DFT results

ZnPdRhMg (F-43m, No. 216), (110) surface plane, 8.6 Å thick layer | PET-OMAD-S (machine-learned potential) | γ_surf: 1.51 J/m2
PdPtBa4Br2 (P2/m, No. 10), neutral Ba vacancy (V(Ba)) (next to 3 Br, 1 Pd and 2 Pt), calculated in a cell of 32 atoms | HSE | mean density of states in a window of roughly ±0.4 eV centred on EF: 0.456 states/eV per atom
Fe4NbTi (P-3m1, No. 164), (10-10) surface plane, 8.1 Å thick layer | GGA-PBEsol | average nearest-neighbour interatomic distance: 2.416 Å | slab thickness between the outermost nuclei: 6.785 Å | min. internuclear distance: 2.239 Å
AlMg2NaS4 (I-42m, No. 121), (100) surface plane, 9.0 Å thick layer | r²SCAN | conduction band minimum below the vacuum level: 3.59 eV